Calculated properties

low-density amorphous structure of InGaZnO4 at 4.75 grams per cubic centimetre, O atom (bonded to 2 In and 1 Ga at 1.82 to 2.22 Å) (the higher in coupling of 2 such), pristine structure from quench run 2
functional: r²SCAN
remark: such values missed their lab check; a learned potential made the glass
¹⁷O quadrupole coupling C_Q (eQV_zz/h): 5.41 MHz
quadrupole asymmetry parameter η: 0.53